Calculated properties

HISS run on interstitial oxygen near the interface between amorphous HfO2 and the underlying amorphous InGaZn4O7, 5.1 Å into the amorphous InGaZn4O7 from interface 2, bonded to 2 Ga + 2 Zn at charge 0, bonded to 2 Ga + 2 Zn at charge -2 (remark: one site in one model; the defect moves or rebonds away from this site; the same calculation in HSE06 missed its lab check) finished: transition level above valence band of amorphous InGaZn4O7 (0/-2) = 2.28 eV